Formula; Space group; System; Functional; E_vac − E_CBM [eV]; experiment
(110)-oriented Cl2 I1 Li3 surface; I4/mmm, no. 139; 5.5 Å thick film; r²SCAN; 1.12; -
(11-20)-oriented ordered Mg0.5Zn0.5O surface; R3m, no. 160; 9.7 Å thick film; r²SCAN; 3.28; -
(100)-oriented S1 Te8 surface; C2, no. 5; 3.7 Å thick film; GGA-PBEsol; 3.96; -
zinc telluride (ZnTe); F-43m, no. 216; (110) surface, 8.7 Å thick film; GGA-PBE; 3.49; ZnTe (zincblende, F-43m): electron affinity 3.53 eV (300 K)
(010)-oriented monoclinic lithium zirconate surface; -; 13.6 Å thick film; HSE06@PBE; 1.81; -
(010)-oriented ordered In0.4Ga0.4Al0.2P surface; Imm2, no. 44; 4.0 Å thick film; LDA; 4.03; -
(010)-oriented ordered Ge0.25Si0.75C surface; Cm, no. 8; 7.1 Å thick film; GGA-PBE; 4.63; -
coloradoite (mercury telluride); -; (110) surface, 9.4 Å thick film; optB88-vdW; 4.34; HgTe (F-43m): electron affinity 5.5 eV
Ge2SeTe; Cm; (010) surface, 8.1 Å film; WC; 4.06; -
(11-20)-oriented ordered KPbP0.5Sb0.5 surface; P3m1, no. 156; 4.4 Å thick film; GGA-PBE; 2.72; -
(110)-oriented zinc-blende indium phosphide surface; F-43m, no. 216; 6.2 Å thick film; GGA-PBE; 4.48; electron affinity 4.38 eV (single crystal, (110) face, photoelectric threshold minus gap)
(10-10)-oriented Ga5 In1 N6 surface; P31m, no. 157; 9.7 Å thick film; HSE06@PBE; 4.14; -
(010)-oriented ordered Ga0.5Al0.5N surface; Cm, no. 8; 4.7 Å thick film; GGA-PBEsol; 3.88; -
(110)-oriented zinc-blende gallium arsenide surface; -; 14.2 Å thick film; GGA-PBE; 4.14; electron affinity 4.07 eV (single crystal, (110) face, photoelectric threshold minus gap)
stishovite (silica); -; (110) surface, 9.0 Å thick film; HSE; 3.81; SiO2 (amorphous): electron affinity 0.9 eV (298 K)
gallium oxide (Ga2O3); -; slab cut parallel to the (0001) plane, about 9 Å thick, with lutetium in place of the outermost gallium; HSE06@PBE; 1.17; -